At the rev-vdW-DF2 level, adsorbed HCOOH on Ru(10-15) bearing 2.2 preadsorbed trimethylenemethane (tmm) units per nm² (1.35 nm² cell, tmm: trimethylenemethane) (remark: the layer rearranges into a lower form than its reference; an adsorbed state may be short-lived; the search may have missed a lower arrangement of the layer) shows a minimum adsorbate–surface O–Ru distance of 2.01 Å, a minimum adsorbate–surface C–Ru distance of 2.11 Å, a maximum O–C bond distance in the adsorbate of 1.44 Å, a C–H bond length in the adsorbate of 1.10 Å and an O–H bond length in the adsorbate of 0.99 Å.